## orthorhombic Al₆Fe₃HfTi₂ [Imm2], at the lattice parameters of HfTi₂Ru₃Al₆
HSE06 hybrid DFT results
theoretical band gap: 0.73 eV

## InAl3P3As [Pmm2]
HISS results
theoretical band gap: 2.34 eV